{"compound": "bare (0001) face of ruthenium", "system": "reaction [C4H9S]* + Al(iBu)3 → iBu* + [C4H9S]Al(iBu)2 (Al(iBu)3 = triisobutylaluminium) at a full inhibitor layer of butanethiol (bound by BuSH → C4H9S* + ½ H2; 5.7 per nm²), less one molecule per cell,, surface cell area 1.57 nm²", "method": "r2SCAN+rVV10", "remark": "not checked against measurements; a higher saddle may lie on the way; an inhibitor lifts off the surface, over an unknown barrier; an unconfirmed saddle", "ETS − E(separated reactants) [eV]": 1.33, "activation energy Ea referenced to the adsorbed state [eV]": 2.12}
{"compound": "amorphous SiO2 with 4.1 OH per nm²", "system": "tris(methylcyclopentadienyl)yttrium adsorbed on a full inhibitor layer of (dimethylamino)trimethylsilane (bound by SiMe3(NMe2) + H* → SiC3H9* + C2H7N; 2.8 per nm²), less one molecule per cell,, 1.45 nm² cell, gas at 10 Pa", "method": "transition-state theory on ωB97M-V//r2SCAN+rVV10", "remark": "not checked against measurements; one patch of a glass that a learned potential made; the slab has a lower form; with estimated vibrations", "log10(equilibrium coverage) of the molecularly adsorbed species at 250 °C, as a fraction of sites and with reactions neglected": -4.8}
{"compound": "bare (110) face of tungsten", "system": "reaction Hf(NEtMe)4 → C12H31HfN4* + H* (by C-H scission; Hf(NEtMe)4 = tetrakis(ethylmethylamido)hafnium) at a full inhibitor layer of butanethiol (bound by BuSH → C4H9S* + ½ H2; 6.1 per nm²), 1.48 nm² periodic slab, gas held at 10 Pa", "method": "transition-state theory on optB88-vdW//r2SCAN+rVV10", "remark": "not checked against measurements; from a constrained structure, not a true saddle; with estimated vibrations", "Arrhenius parameter Ea for the rate constant from the adsorbed state at 250 °C [eV]": 6.46, "log10 of the rate constant from the adsorbed state in s⁻¹ at 250 °C": -52.8, "base-10 logarithm of the reactive sticking coefficient, 250 °C": -66.6}
{"compound": "pristine TiN(100)", "system": "reaction [C12H28NSi]* + Ru(EtCp)2 → EtCp* + [C12H28NSi]Ru(EtCp)* (Ru(EtCp)2 = bis(ethylcyclopentadienyl)ruthenium) at a full inhibitor layer of (dimethylamino)dimethyl(octyl)silane (bound by SiMe2(nOct)(NMe2) → SiC12H28N* + ½ H2; 1.1 per nm²), less one molecule per cell,, 1.78 nm² periodic slab, gas held at 10 Pa", "method": "transition-state theory on rev-vdW-DF2//r2SCAN+rVV10", "remark": "not checked against measurements; from a constrained structure, not a true saddle; its electronic state is in doubt; the final products' energy is unknown; with estimated vibrations", "log10 of the site-normalised net rate (s⁻¹) at 150 °C, parallel reactions not considered": -49.4, "log10 of the site-normalised net rate (s⁻¹) at 250 °C, parallel reactions not considered": -40.1, "log10 of the site-normalised net rate (s⁻¹) at 350 °C, parallel reactions not considered": -33.8}
{"compound": "Cu2O(100) model of the Cu native oxide, with 5.6 bridging OH sites per nm²", "system": "reaction O-H* + HfCl4 → O-HfCl3* + HCl at a full inhibitor layer of ethanol (bound by EtOH + OH* → C2H5O* + H2O; 5.6 per nm²), less one molecule per cell,, 1.43 nm² periodic slab, gas held at 10 Pa", "method": "transition-state theory on rev-vdW-DF2//r2SCAN+rVV10", "remark": "not checked against measurements; with estimated vibrations", "Arrhenius parameter Ea for the rate constant from the adsorbed state at 250 °C [eV]": 0.80, "log10 kr (reverse reaction, kr in s⁻¹) at 250 °C": 9.2, "base-10 logarithm of the reactive sticking coefficient, 250 °C": -5.8}
{"compound": "bare (0001) face of cobalt", "system": "H2O adsorbed on a full inhibitor layer of butylphosphonic acid (bound by BuPO3H2 → PC4H10O3* + ½ H2; 5.4 per nm²), surface cell area 1.47 nm²", "method": "rev-vdW-DF2//r2SCAN+rVV10", "remark": "r2SCAN+rVV10 missed its lab check on layers' densities and losses", "ΔE_ads for the molecularly adsorbed state (negative = stable) [eV]": 0.00}
{"compound": "H-terminated 4H-SiC(0001) (one H per surface Si atom)", "system": "MoF6 adsorbed, surface cell area 0.98 nm²", "method": "transition-state theory on HSE06-D3(BJ)//r2SCAN+rVV10", "remark": "not checked against measurements; an electron probably moves on adsorption; on the hexagonally stacked one of this polytype's two terraces", "log10 of the molecular desorption rate constant in s⁻¹ at 150 °C": 12.7}
{"compound": "chlorinated m-HfO2(-111) (2.3 terminal Cl/nm², 6.9 bridging Cl/nm²)", "system": "reaction Cl* + HfCp(NMe2)3 → NMe2* + Hf(C5H5)Cl(NMe2)2 (HfCp(NMe2)3 = (cyclopentadienyl)tris(dimethylamido)hafnium), surface cell area 1.31 nm²", "method": "optB88-vdW//r2SCAN+rVV10", "remark": "r2SCAN+rVV10 missed its lab check on barriers; includes the strain of a crowded layer", "activation energy Ea referenced to the adsorbed state [eV]": 1.86, "ETS − E(separated reactants) [eV]": 0.92}